First-principles data

O at the coincidence interface of Mo(110) with N-terminated wurtzite AlN(000-1) (one solute atom per 0.84 nm², matched at 6:5 surface cells, rotated by 19.5°, AlN strained by 1.4% and -0.6%) was studied in RPBE (remark: not checked against measurements; an idealized interface, with no sites tried inside the AlN; a lower, rearranged form isn't counted), where its min E_seg vs. interstitial solute in bulk Mo (E_seg < 0: segregation favored) equals -2.47 eV.